Relaxed structures from a DFT study of the reaction O-H* + Si2Cl6 → O-Si(SiCl3)Cl2* + HCl (first ligand exchange; SiCl3 = trichlorosilyl) on hydroxylated α-Al2O3(0001), with 5.1 terminal OH and 5.1 bridging OH per nm²

They can include metastable forms, forms that only their symmetry keeps from distorting, and reference structures, such as a clean host or a free molecule. Many lattices were held, and may come from another functional. Learned potentials proposed many of the starting structures, and made any amorphous part.

A slab (56 Al, 6 Cl, 28 H, 98 O and 2 Si atoms), relaxed in r2SCAN+rVV10 with the first 56 atoms held:
190
Lattice="12.5758 0 0 -6.2879 10.891 0 0 0 30" pbc="T T F"
H 12.078 0.426 6.001
H 7.579 1.984 6.002
H 3.086 3.545 6.004
H -1.402 5.098 6.001
H 6.686 6.653 6.001
H 2.189 8.203 6
H -2.3 9.76 6
O 7.993 1.37 6.608
O 3.509 2.935 6.608
O -0.982 4.489 6.608
O 7.103 6.042 6.608
O 2.608 7.594 6.608
O -1.886 9.149 6.608
O 6.199 10.703 6.608
H 1.772 1.181 8.071
H 9.855 2.739 8.071
H 5.36 4.297 8.069
H 0.868 5.855 8.068
H -3.622 7.409 8.068
H 4.464 8.963 8.068
H -0.028 10.52 8.068
Al 7.934 1.521 8.303
Al 3.443 3.078 8.302
Al -1.048 4.634 8.303
Al 7.036 6.189 8.303
Al 2.545 7.744 8.302
Al -1.947 9.3 8.302
Al 6.138 10.856 8.303
O 1.209 1.086 8.858
O 9.294 2.642 8.858
O 4.803 4.198 8.859
O 0.311 5.755 8.858
O -4.18 7.31 8.858
O 3.904 8.866 8.857
O -0.588 10.422 8.856
O 10.981 0.625 9.012
O 3.784 1.529 9.038
O 6.489 2.181 9.012
O -0.707 3.085 9.038
O 1.997 3.737 9.012
O 7.378 4.64 9.038
O -2.493 5.293 9.012
O 2.887 6.196 9.038
O 5.591 6.848 9.012
O -1.605 7.752 9.038
O 1.1 8.405 9.012
O 6.479 9.307 9.038
O -3.392 9.96 9.012
O 1.988 10.864 9.038
Al 5.336 1.127 9.858
Al 0.844 2.683 9.858
Al 8.929 4.239 9.858
Al 4.438 5.794 9.858
Al -0.054 7.351 9.858
Al -4.545 8.906 9.858
Al 3.54 10.462 9.858
Al 2.732 0.52 10.201
Al 10.816 2.076 10.201
Al 6.324 3.632 10.198
Al 1.832 5.189 10.2
Al -2.658 6.745 10.202
Al 5.426 8.299 10.2
Al 0.936 9.855 10.202
O 4.306 0.077 11.099
O 6.742 0.546 11.125
O 9.607 0.963 11.137
O -0.187 1.636 11.095
O 2.251 2.104 11.121
O 5.115 2.518 11.136
O 7.897 3.192 11.093
O 10.337 3.662 11.125
O 0.622 4.077 11.138
O 3.405 4.749 11.091
O 5.845 5.214 11.12
O 8.709 5.631 11.139
O -1.086 6.307 11.099
O 1.353 6.775 11.129
O 4.218 7.188 11.136
O 7.003 7.858 11.093
O -3.133 8.328 11.132
O -0.273 8.742 11.147
O 2.508 9.414 11.097
O 4.947 9.882 11.125
O -4.761 10.299 11.138
Al 8.068 1.561 11.948
Al 3.576 3.116 11.945
Al 7.168 6.227 11.948
Al 12.561 0.002 11.95
Al -0.916 4.675 11.953
Al 2.681 7.783 11.956
Al -1.811 9.34 11.965
Al 5.403 1.03 12.457
Al 0.909 2.587 12.454
Al 8.998 4.143 12.456
Al 4.503 5.697 12.451
Al 0.014 7.258 12.462
Al -4.472 8.808 12.456
Al 3.608 10.368 12.459
O 8.352 0.068 13.266
O 11.223 0.49 13.28
O 1.085 0.956 13.311
O 3.858 1.624 13.261
O 6.728 2.042 13.278
O 9.167 2.513 13.307
O -0.629 3.181 13.271
O 2.234 3.599 13.274
O 4.674 4.067 13.302
O 7.457 4.735 13.27
O -2.255 5.159 13.287
O 0.185 5.625 13.315
O 2.967 6.3 13.266
O 5.83 6.706 13.269
O 8.275 7.177 13.316
O -1.521 7.853 13.296
O 1.339 8.274 13.302
O 3.779 8.734 13.315
O 6.567 9.409 13.259
O -3.149 9.822 13.296
O -0.714 10.288 13.329
Al 2.655 0.52 14.205
Al 10.737 2.071 14.218
Al 6.243 3.625 14.212
Al 1.762 5.18 14.209
Al -2.737 6.74 14.229
Al 5.361 8.286 14.202
Al 0.86 9.854 14.221
Al 8.13 1.467 14.537
Al 3.635 3.02 14.532
Al -0.849 4.574 14.544
Al 7.236 6.124 14.54
Al -6.229 10.803 14.542
Al 2.758 7.698 14.556
Al -1.744 9.252 14.575
O 9.674 1.06 15.348
O 5.181 2.616 15.343
O 6.983 0.406 15.395
O 2.484 1.967 15.393
O -2.006 3.526 15.396
O 0.7 4.17 15.367
O 6.08 5.079 15.398
O 8.782 5.724 15.381
O 1.604 6.633 15.388
O 4.304 7.273 15.373
O -2.905 8.202 15.432
O -0.188 8.836 15.411
O 5.198 9.732 15.369
O -4.674 10.397 15.375
O 3.267 4.61 15.528
O 6.855 7.72 15.5
O -0.317 1.486 15.577
O 7.756 3.05 15.555
O -1.221 6.171 15.564
O 2.418 9.292 15.616
O -2.087 10.855 15.592
Al 5.56 1.102 16.119
Al 1.037 2.624 16.114
Al 9.117 4.167 16.109
Al 4.627 5.72 16.106
Al 0.155 7.268 16.092
Al -4.384 8.836 16.101
Al 3.79 10.434 16.103
H 2.736 4.493 16.337
H 6.319 7.64 16.31
H -2.695 10.774 16.346
H 11.737 1.327 16.391
H 7.227 2.922 16.367
H -1.756 6.032 16.366
H 1.833 9.203 16.391
O 4.066 10.814 17.747
O 5.666 1.462 17.781
O 1 2.819 17.803
O 9.044 4.277 17.807
O 4.465 5.792 17.8
O 0.265 7.168 17.814
O -4.718 8.89 17.773
H 0.989 6.591 18.088
H 4.586 10.249 18.322
H 6.112 0.91 18.424
H 1.349 2.205 18.449
H 9.445 3.63 18.388
H 4.862 5.157 18.398
H -4.367 8.287 18.429
Cl -1.816 9.197 18.678
Cl 1.506 9.729 18.95
Si -0.16 8.923 19.846
Cl -1.547 5.623 20.038
Cl 1.794 5.88 20.205
Si 0.009 6.743 20.704
Cl -0.467 10.158 21.459
Cl -0.075 6.821 22.735

A slab (56 Al, 28 H and 98 O atoms), relaxed in r2SCAN+rVV10 with the first 56 atoms held:
182
Lattice="12.5758 0 0 -6.2879 10.891 0 0 0 30" pbc="T T F"
H 12.078 0.426 6.001
H 7.579 1.984 6.002
H 3.086 3.545 6.004
H -1.402 5.098 6.001
H 6.686 6.653 6.001
H 2.189 8.203 6
H -2.3 9.76 6
O 7.993 1.37 6.608
O 3.509 2.935 6.608
O -0.982 4.489 6.608
O 7.103 6.042 6.608
O 2.608 7.594 6.608
O -1.886 9.149 6.608
O 6.199 10.703 6.608
H 1.772 1.181 8.071
H 9.855 2.739 8.071
H 5.36 4.297 8.069
H 0.868 5.855 8.068
H -3.622 7.409 8.068
H 4.464 8.963 8.068
H -0.028 10.52 8.068
Al 7.934 1.521 8.303
Al 3.443 3.078 8.302
Al -1.048 4.634 8.303
Al 7.036 6.189 8.303
Al 2.545 7.744 8.302
Al -1.947 9.3 8.302
Al 6.138 10.856 8.303
O 1.209 1.086 8.858
O 9.294 2.642 8.858
O 4.803 4.198 8.859
O 0.311 5.755 8.858
O -4.18 7.31 8.858
O 3.904 8.866 8.857
O -0.588 10.422 8.856
O 10.981 0.625 9.012
O 3.784 1.529 9.038
O 6.489 2.181 9.012
O -0.707 3.085 9.038
O 1.997 3.737 9.012
O 7.378 4.64 9.038
O -2.493 5.293 9.012
O 2.887 6.196 9.038
O 5.591 6.848 9.012
O -1.605 7.752 9.038
O 1.1 8.405 9.012
O 6.479 9.307 9.038
O -3.392 9.96 9.012
O 1.988 10.864 9.038
Al 5.336 1.127 9.858
Al 0.844 2.683 9.858
Al 8.929 4.239 9.858
Al 4.438 5.794 9.858
Al -0.054 7.351 9.858
Al -4.545 8.906 9.858
Al 3.54 10.462 9.858
Al 2.731 0.52 10.201
Al 10.816 2.076 10.201
Al 6.324 3.632 10.2
Al 1.833 5.188 10.2
Al -2.658 6.744 10.2
Al 5.426 8.299 10.201
Al 0.936 9.856 10.2
O 4.305 0.081 11.095
O 6.745 0.549 11.125
O 9.607 0.964 11.139
O -0.187 1.637 11.096
O 2.252 2.104 11.125
O 5.116 2.519 11.139
O 7.898 3.192 11.096
O 10.337 3.661 11.126
O 0.625 4.075 11.139
O 3.407 4.747 11.095
O 5.846 5.216 11.126
O 8.71 5.631 11.139
O -1.085 6.303 11.096
O 1.355 6.772 11.125
O 4.218 7.187 11.138
O 7 7.859 11.096
O -3.137 8.328 11.124
O -0.273 8.744 11.137
O 2.508 9.416 11.096
O 4.947 9.883 11.125
O -4.766 10.299 11.138
Al 12.559 0.005 11.952
Al 8.069 1.561 11.952
Al 3.577 3.116 11.952
Al -0.913 4.672 11.954
Al 7.17 6.228 11.953
Al 2.679 7.783 11.952
Al -1.812 9.339 11.95
Al 5.404 1.031 12.456
Al 0.912 2.587 12.457
Al 8.998 4.144 12.456
Al 4.507 5.699 12.457
Al 0.016 7.255 12.456
Al -4.478 8.812 12.456
Al 3.607 10.365 12.457
O 8.356 0.071 13.274
O 11.219 0.488 13.281
O 1.084 0.955 13.312
O 3.865 1.627 13.273
O 6.729 2.044 13.284
O 9.169 2.513 13.315
O -0.627 3.185 13.273
O 2.237 3.598 13.283
O 4.678 4.066 13.314
O 7.459 4.741 13.271
O -2.253 5.157 13.286
O 0.186 5.623 13.316
O 2.967 6.295 13.269
O 5.831 6.712 13.286
O 8.269 7.18 13.313
O -1.524 7.851 13.266
O 1.341 8.267 13.284
O 3.78 8.733 13.314
O 6.558 9.406 13.27
O -3.152 9.824 13.281
O -0.71 10.292 13.314
Al 2.655 0.515 14.214
Al 10.743 2.07 14.216
Al 6.251 3.628 14.212
Al 1.761 5.181 14.214
Al -2.734 6.741 14.208
Al 5.351 8.294 14.216
Al 0.861 9.849 14.22
Al 8.134 1.467 14.545
Al 3.646 3.021 14.547
Al 7.238 6.137 14.55
Al 2.751 7.687 14.547
Al -1.745 9.246 14.542
Al 6.339 10.797 14.544
Al -0.845 4.58 14.551
O 6.983 0.415 15.407
O 9.682 1.063 15.375
O 2.492 1.97 15.404
O 5.198 2.616 15.376
O -1.998 3.526 15.405
O 0.705 4.169 15.376
O 6.09 5.079 15.401
O 8.791 5.73 15.372
O 1.595 6.635 15.398
O 4.301 7.277 15.375
O -2.897 8.19 15.39
O -0.197 8.839 15.368
O 5.182 9.747 15.398
O -4.687 10.394 15.371
O -0.319 1.5 15.539
O 7.769 3.064 15.549
O 3.276 4.618 15.541
O -1.207 6.175 15.565
O 6.875 7.732 15.565
O 2.384 9.278 15.559
O -2.115 10.837 15.551
Al 5.529 1.065 16.111
Al 1.038 2.619 16.109
Al 9.128 4.182 16.106
Al 4.64 5.729 16.113
Al 0.154 7.298 16.111
Al -4.336 8.85 16.114
Al 3.741 10.405 16.114
H 11.727 1.381 16.347
H 7.202 2.972 16.335
H 2.732 4.515 16.341
H -1.781 6.082 16.344
H 6.304 7.646 16.349
H -2.67 10.731 16.344
H 1.85 9.139 16.362
O 5.448 1.202 17.807
O 0.902 2.72 17.803
O 9.035 4.31 17.803
O 4.543 5.796 17.809
O 0.134 7.489 17.804
O -4.334 9.019 17.806
O 3.794 10.432 17.814
H 9.565 0.114 18.377
H 5.748 0.533 18.422
H 1.308 2.103 18.412
H 9.537 3.775 18.417
H 5.035 5.223 18.397
H 0.586 6.902 18.41
H -3.938 8.391 18.411

A slab (56 Al, 5 Cl, 27 H, 98 O and 2 Si atoms), relaxed in r2SCAN+rVV10 with the first 56 atoms held:
188
Lattice="12.5758 0 0 -6.2879 10.891 0 0 0 30" pbc="T T F"
H 12.078 0.426 6
H 7.579 1.984 6.002
H 3.086 3.545 6.004
H -1.402 5.098 6.001
H 6.686 6.653 6.001
H 2.189 8.203 6
H -2.3 9.76 6
O 7.993 1.371 6.608
O 3.509 2.935 6.607
O -0.982 4.489 6.608
O 7.103 6.043 6.608
O 2.608 7.594 6.608
O -1.886 9.149 6.608
O 6.199 10.703 6.608
H 1.772 1.181 8.071
H 9.855 2.739 8.071
H 5.36 4.297 8.069
H 0.868 5.855 8.068
H -3.622 7.409 8.069
H 4.464 8.963 8.069
H -0.028 10.52 8.068
Al 7.934 1.521 8.303
Al 3.443 3.078 8.303
Al -1.048 4.633 8.303
Al 7.036 6.189 8.303
Al 2.545 7.744 8.303
Al -1.947 9.3 8.302
Al 6.138 10.855 8.303
O 1.209 1.086 8.858
O 9.293 2.642 8.858
O 4.803 4.198 8.859
O 0.311 5.755 8.858
O -4.18 7.31 8.858
O 3.904 8.866 8.857
O -0.588 10.422 8.857
O 10.981 0.625 9.012
O 3.784 1.529 9.037
O 6.489 2.181 9.012
O -0.707 3.085 9.038
O 1.997 3.737 9.011
O 7.378 4.64 9.038
O -2.493 5.293 9.012
O 2.887 6.196 9.038
O 5.591 6.848 9.012
O -1.605 7.752 9.038
O 1.1 8.405 9.012
O 6.479 9.307 9.038
O -3.392 9.96 9.012
O 1.988 10.864 9.038
Al 5.336 1.127 9.858
Al 0.844 2.683 9.858
Al 8.929 4.239 9.858
Al 4.438 5.794 9.858
Al -0.054 7.351 9.858
Al -4.545 8.906 9.858
Al 3.539 10.462 9.858
Al 2.73 0.521 10.2
Al 10.816 2.077 10.202
Al 6.324 3.632 10.2
Al 1.833 5.188 10.2
Al -2.658 6.744 10.201
Al 5.427 8.3 10.201
Al 0.935 9.855 10.199
O 4.303 0.08 11.093
O 6.744 0.548 11.121
O 9.607 0.965 11.139
O -0.188 1.637 11.097
O 2.251 2.103 11.124
O 5.115 2.519 11.137
O 7.899 3.194 11.096
O 10.338 3.663 11.13
O 0.624 4.075 11.14
O 3.408 4.746 11.094
O 5.849 5.215 11.128
O 8.711 5.631 11.144
O -1.086 6.302 11.097
O 1.354 6.771 11.124
O 4.22 7.187 11.137
O 7 7.859 11.098
O -3.139 8.327 11.125
O -0.274 8.742 11.137
O 2.51 9.415 11.094
O 4.948 9.885 11.126
O -4.766 10.298 11.139
Al 8.066 1.56 11.948
Al 2.68 7.782 11.95
Al -1.813 9.34 11.948
Al 12.56 0.005 11.955
Al 3.576 3.115 11.951
Al -0.912 4.673 11.959
Al 7.171 6.228 11.956
Al 5.402 1.03 12.454
Al 0.91 2.587 12.458
Al 8.999 4.144 12.457
Al 4.509 5.697 12.456
Al 0.015 7.256 12.457
Al -4.479 8.811 12.457
Al 3.608 10.365 12.456
O 8.356 0.067 13.269
O 11.219 0.489 13.285
O 1.081 0.956 13.315
O 3.863 1.627 13.268
O 6.729 2.041 13.276
O 9.171 2.514 13.318
O -0.629 3.187 13.278
O 2.238 3.598 13.278
O 4.68 4.066 13.315
O 7.463 4.74 13.282
O -2.255 5.159 13.302
O 0.183 5.623 13.314
O 2.971 6.295 13.261
O 5.834 6.71 13.286
O 8.269 7.178 13.321
O -1.53 7.849 13.264
O 1.342 8.268 13.279
O 3.781 8.735 13.311
O 6.558 9.407 13.271
O -3.155 9.823 13.281
O -0.715 10.291 13.305
Al 2.654 0.514 14.215
Al 10.744 2.07 14.218
Al 6.248 3.621 14.216
Al 1.763 5.178 14.206
Al -2.733 6.746 14.214
Al 5.352 8.297 14.213
Al 0.857 9.846 14.216
Al 8.135 1.453 14.537
Al 3.644 3.017 14.546
Al 2.755 7.689 14.542
Al -1.751 9.248 14.537
Al -0.84 4.588 14.562
Al 7.235 6.137 14.555
Al 6.336 10.802 14.551
O -0.207 8.841 15.346
O 6.98 0.411 15.394
O 9.683 1.06 15.372
O 2.489 1.966 15.396
O 5.193 2.608 15.375
O -1.995 3.533 15.418
O 0.709 4.167 15.37
O 6.088 5.079 15.412
O 8.795 5.731 15.396
O 1.602 6.624 15.374
O 4.305 7.279 15.367
O -2.899 8.19 15.398
O 5.181 9.748 15.4
O -4.689 10.393 15.37
O 7.748 3.048 15.527
O 3.277 4.61 15.541
O -2.119 10.837 15.547
O -0.317 1.507 15.564
O -1.178 6.189 15.603
O 6.877 7.73 15.566
O 2.376 9.268 15.568
Al 5.532 1.057 16.111
Al 1.049 2.625 16.118
Al 9.1 4.152 16.06
Al 4.629 5.731 16.111
Al 0.193 7.326 16.106
Al -4.34 8.854 16.118
Al 3.73 10.4 16.116
H 7.213 2.935 16.333
H 2.726 4.512 16.339
H 6.302 7.639 16.346
H -2.663 10.73 16.347
H 11.702 1.402 16.357
H -1.765 6.114 16.377
H 1.857 9.116 16.384
O 5.448 1.167 17.807
O 1.004 2.803 17.807
O 8.895 4.047 17.762
O 4.489 5.872 17.798
O 0.42 7.703 17.755
O -4.372 9.028 17.809
O 3.669 10.551 17.808
H 5.903 0.564 18.396
H 1.392 2.195 18.437
H 4.845 5.259 18.444
H 0.868 7.118 18.368
H -3.979 8.41 18.426
H 4.063 9.94 18.429
Cl -2.079 6.242 18.968
Si 9.377 4.513 19.201
Cl 6.04 3.689 20.026
Cl 10.529 3.12 20.123
Cl 6.872 6.897 20.101
Si 7.524 5.01 20.524
Cl 7.914 4.869 22.512

A slab (56 Al, 5 Cl, 27 H, 98 O and 2 Si atoms), relaxed in r2SCAN+rVV10 with the first 56 atoms held:
188
Lattice="12.5758 0 0 -6.2879 10.891 0 0 0 30" pbc="T T F"
H 12.078 0.426 6
H 7.579 1.984 6.002
H 3.086 3.545 6.004
H -1.402 5.098 6.001
H 6.686 6.653 6.001
H 2.189 8.203 6
H -2.3 9.76 6
O 7.993 1.371 6.608
O 3.509 2.935 6.607
O -0.982 4.489 6.608
O 7.103 6.043 6.608
O 2.608 7.594 6.608
O -1.886 9.149 6.608
O 6.199 10.703 6.608
H 1.772 1.181 8.071
H 9.855 2.739 8.071
H 5.36 4.297 8.069
H 0.868 5.855 8.068
H -3.622 7.409 8.069
H 4.464 8.963 8.069
H -0.028 10.52 8.068
Al 7.934 1.521 8.303
Al 3.443 3.078 8.303
Al -1.048 4.633 8.303
Al 7.036 6.189 8.303
Al 2.545 7.744 8.303
Al -1.947 9.3 8.302
Al 6.138 10.855 8.303
O 1.209 1.086 8.858
O 9.293 2.642 8.858
O 4.803 4.198 8.859
O 0.311 5.755 8.858
O -4.18 7.31 8.858
O 3.904 8.866 8.857
O -0.588 10.422 8.857
O 10.981 0.625 9.012
O 3.784 1.529 9.037
O 6.489 2.181 9.012
O -0.707 3.085 9.038
O 1.997 3.737 9.011
O 7.378 4.64 9.038
O -2.493 5.293 9.012
O 2.887 6.196 9.038
O 5.591 6.848 9.012
O -1.605 7.752 9.038
O 1.1 8.405 9.012
O 6.479 9.307 9.038
O -3.392 9.96 9.012
O 1.988 10.864 9.038
Al 5.336 1.127 9.858
Al 0.844 2.683 9.858
Al 8.929 4.239 9.858
Al 4.438 5.794 9.858
Al -0.054 7.351 9.858
Al -4.545 8.906 9.858
Al 3.539 10.462 9.858
Al 2.731 0.52 10.199
Al 10.816 2.077 10.202
Al 6.323 3.633 10.199
Al 1.833 5.188 10.2
Al -2.657 6.744 10.201
Al 5.426 8.3 10.201
Al 0.936 9.855 10.2
O 4.304 0.08 11.092
O 6.744 0.547 11.12
O 9.607 0.965 11.139
O -0.188 1.638 11.098
O 2.25 2.103 11.122
O 5.115 2.519 11.136
O 7.899 3.194 11.095
O 10.339 3.663 11.13
O 0.623 4.075 11.141
O 3.408 4.747 11.093
O 5.848 5.216 11.127
O 8.711 5.631 11.143
O -1.085 6.303 11.098
O 1.354 6.771 11.126
O 4.22 7.187 11.138
O 7 7.859 11.097
O -3.138 8.327 11.125
O -0.273 8.742 11.137
O 2.51 9.414 11.095
O 4.948 9.884 11.126
O -4.766 10.298 11.139
Al 8.066 1.561 11.945
Al 3.575 3.115 11.948
Al -1.812 9.339 11.949
Al 12.559 0.006 11.955
Al -0.911 4.674 11.961
Al 7.171 6.228 11.956
Al 2.68 7.782 11.953
Al 5.402 1.029 12.452
Al 0.909 2.587 12.458
Al 8.999 4.144 12.456
Al 4.507 5.698 12.456
Al 0.017 7.255 12.459
Al -4.479 8.812 12.457
Al 3.609 10.365 12.457
O 8.355 0.065 13.269
O 11.219 0.49 13.285
O 1.081 0.955 13.313
O 3.863 1.626 13.264
O 6.728 2.04 13.272
O 9.171 2.515 13.316
O -0.63 3.186 13.282
O 2.237 3.597 13.276
O 4.68 4.066 13.31
O 7.463 4.742 13.279
O -2.255 5.159 13.302
O 0.184 5.623 13.319
O 2.971 6.295 13.264
O 5.833 6.711 13.287
O 8.268 7.18 13.319
O -1.528 7.85 13.264
O 1.343 8.268 13.284
O 3.781 8.733 13.314
O 6.558 9.407 13.271
O -3.154 9.823 13.281
O -0.714 10.291 13.307
Al 2.654 0.514 14.211
Al 10.743 2.069 14.222
Al 6.248 3.623 14.209
Al 1.765 5.177 14.214
Al -2.734 6.749 14.21
Al 5.351 8.298 14.215
Al 0.857 9.845 14.219
Al 8.131 1.453 14.53
Al 3.645 3.016 14.539
Al 2.758 7.688 14.549
Al -1.75 9.248 14.539
Al -0.841 4.588 14.565
Al 7.232 6.143 14.554
Al 6.337 10.799 14.552
O 6.98 0.41 15.397
O 9.677 1.063 15.368
O 2.493 1.964 15.391
O 5.194 2.61 15.367
O -2 3.535 15.422
O 0.706 4.164 15.376
O 6.092 5.078 15.412
O 8.794 5.738 15.391
O 1.603 6.627 15.381
O 4.309 7.272 15.374
O -2.899 8.19 15.394
O -0.205 8.84 15.351
O 5.177 9.749 15.397
O -4.686 10.392 15.371
O 7.744 3.047 15.512
O 3.272 4.609 15.525
O -0.318 1.502 15.562
O -1.178 6.187 15.605
O 6.875 7.736 15.569
O 2.388 9.267 15.586
O -2.115 10.837 15.554
Al 9.09 4.155 16.047
Al 5.532 1.063 16.109
Al 1.052 2.617 16.114
Al 4.63 5.719 16.11
Al 0.19 7.323 16.111
Al -4.337 8.853 16.123
Al 3.739 10.412 16.127
H 7.206 2.945 16.318
H 2.75 4.501 16.341
H 6.289 7.663 16.343
H -2.673 10.733 16.345
H 11.729 1.37 16.371
H -1.766 6.111 16.377
H 1.871 9.096 16.398
O 8.831 4.058 17.744
O 5.478 1.222 17.803
O 1.015 2.742 17.809
O 4.438 5.76 17.797
O 0.397 7.68 17.768
O -4.348 9.024 17.812
O 3.853 10.488 17.818
H 9.657 0.177 18.405
H 5.842 0.585 18.418
H 1.453 2.122 18.393
H 4.909 5.205 18.419
H 0.893 7.113 18.361
H -3.957 8.411 18.435
Cl -2.133 6.225 19.002
Si 8.987 4.767 19.155
Cl 7.267 5.715 19.731
Cl -1.169 2.418 20.215
Cl 8.214 1.592 20.424
Si 9.561 3.115 20.684
Cl 9.501 3.738 22.614

A slab (56 Al, 5 Cl, 27 H, 98 O and 2 Si atoms), relaxed in r2SCAN+rVV10 with the first 56 atoms held:
188
Lattice="12.5758 0 0 -6.2879 10.891 0 0 0 30" pbc="T T F"
H 12.078 0.426 6
H 7.579 1.984 6.002
H 3.086 3.545 6.004
H -1.402 5.098 6.001
H 6.686 6.653 6.001
H 2.189 8.203 6
H -2.3 9.76 6
O 7.993 1.371 6.608
O 3.509 2.935 6.607
O -0.982 4.489 6.608
O 7.103 6.043 6.608
O 2.608 7.594 6.608
O -1.886 9.149 6.608
O 6.199 10.703 6.608
H 1.772 1.181 8.071
H 9.855 2.739 8.071
H 5.36 4.297 8.069
H 0.868 5.855 8.068
H -3.622 7.409 8.069
H 4.464 8.963 8.069
H -0.028 10.52 8.068
Al 7.934 1.521 8.303
Al 3.443 3.078 8.303
Al -1.048 4.633 8.303
Al 7.036 6.189 8.303
Al 2.545 7.744 8.303
Al -1.947 9.3 8.302
Al 6.138 10.855 8.303
O 1.209 1.086 8.858
O 9.293 2.642 8.858
O 4.803 4.198 8.859
O 0.311 5.755 8.858
O -4.18 7.31 8.858
O 3.904 8.866 8.857
O -0.588 10.422 8.857
O 10.981 0.625 9.012
O 3.784 1.529 9.037
O 6.489 2.181 9.012
O -0.707 3.085 9.038
O 1.997 3.737 9.011
O 7.378 4.64 9.038
O -2.493 5.293 9.012
O 2.887 6.196 9.038
O 5.591 6.848 9.012
O -1.605 7.752 9.038
O 1.1 8.405 9.012
O 6.479 9.307 9.038
O -3.392 9.96 9.012
O 1.988 10.864 9.038
Al 5.336 1.127 9.858
Al 0.844 2.683 9.858
Al 8.929 4.239 9.858
Al 4.438 5.794 9.858
Al -0.054 7.351 9.858
Al -4.545 8.906 9.858
Al 3.539 10.462 9.858
Al 2.732 0.52 10.201
Al 10.816 2.076 10.2
Al 6.324 3.632 10.2
Al 1.833 5.188 10.2
Al -2.659 6.745 10.199
Al 5.426 8.3 10.201
Al 0.935 9.855 10.2
O 4.306 0.08 11.095
O 6.744 0.547 11.124
O 9.608 0.964 11.14
O -0.187 1.637 11.097
O 2.252 2.105 11.125
O 5.116 2.52 11.138
O 7.899 3.191 11.096
O 10.337 3.659 11.126
O 0.623 4.075 11.14
O 3.406 4.748 11.095
O 5.846 5.216 11.125
O 8.709 5.631 11.138
O -1.086 6.304 11.096
O 1.354 6.772 11.126
O 4.217 7.187 11.139
O 7 7.86 11.095
O -3.137 8.328 11.125
O -0.273 8.743 11.139
O 2.508 9.416 11.095
O 4.948 9.885 11.126
O -4.765 10.299 11.138
Al 7.17 6.228 11.949
Al 12.561 0.005 11.954
Al 8.068 1.559 11.951
Al 3.577 3.116 11.952
Al -0.915 4.673 11.952
Al 2.678 7.785 11.953
Al -1.812 9.339 11.954
Al 5.404 1.03 12.455
Al 0.912 2.589 12.458
Al 8.997 4.141 12.453
Al 4.503 5.7 12.456
Al 0.015 7.254 12.456
Al -4.477 8.812 12.456
Al 3.609 10.365 12.457
O 8.358 0.071 13.271
O 11.22 0.49 13.287
O 1.083 0.957 13.313
O 3.865 1.629 13.266
O 6.731 2.041 13.279
O 9.171 2.513 13.322
O -0.63 3.183 13.277
O 2.237 3.603 13.286
O 4.676 4.069 13.311
O 7.46 4.738 13.269
O -2.257 5.153 13.283
O 0.186 5.622 13.314
O 2.964 6.294 13.273
O 5.831 6.711 13.281
O 8.271 7.179 13.312
O -1.524 7.854 13.269
O 1.338 8.266 13.285
O 3.779 8.733 13.312
O 6.56 9.408 13.268
O -3.151 9.824 13.282
O -0.711 10.29 13.317
Al 2.658 0.516 14.21
Al 10.743 2.069 14.221
Al 6.247 3.625 14.203
Al 1.757 5.184 14.22
Al -2.731 6.743 14.207
Al 5.352 8.294 14.215
Al 0.861 9.847 14.217
Al 8.137 1.458 14.545
Al 3.647 3.024 14.547
Al -0.847 4.578 14.547
Al 7.234 6.137 14.542
Al 2.747 7.688 14.549
Al -6.233 10.804 14.549
Al -1.743 9.246 14.552
O 6.984 0.41 15.402
O 9.688 1.058 15.381
O 2.495 1.967 15.39
O 5.199 2.611 15.362
O -2.002 3.531 15.417
O 0.7 4.172 15.376
O 6.089 5.074 15.394
O 8.788 5.732 15.374
O 1.593 6.639 15.408
O 4.297 7.28 15.369
O -2.902 8.193 15.399
O -0.191 8.837 15.38
O 5.19 9.747 15.394
O -4.683 10.396 15.367
O 7.76 3.051 15.549
O -1.221 6.179 15.524
O 6.868 7.725 15.549
O 2.381 9.288 15.547
O -0.311 1.51 15.57
O 3.286 4.614 15.572
O -2.111 10.839 15.553
Al 5.535 1.067 16.11
Al 1.059 2.628 16.117
Al 9.105 4.172 16.072
Al 4.65 5.739 16.118
Al 0.139 7.285 16.115
Al -4.351 8.85 16.11
Al 3.747 10.398 16.114
H 7.187 2.953 16.33
H -1.772 6.107 16.321
H 6.322 7.62 16.349
H 1.825 9.192 16.34
H -2.664 10.735 16.348
H 11.703 1.408 16.358
H 2.735 4.497 16.366
O 5.448 1.237 17.797
O 1.078 2.803 17.807
O 8.95 4.206 17.776
O 4.651 5.924 17.808
O -0.039 7.362 17.803
O -4.46 8.996 17.799
O 3.692 10.493 17.81
H 5.927 0.721 18.446
H 1.508 2.195 18.408
H 5.08 5.329 18.424
H 0.301 6.729 18.436
H -4.09 8.367 18.42
H 4.157 9.895 18.396
Si 9.221 4.429 19.324
Cl -1.4 4.069 19.775
Cl 8.791 6.365 19.878
Cl 8.086 1.125 20.036
Cl 5.882 3.607 20.256
Si 7.828 3.069 20.595
Cl 8.221 3.258 22.58
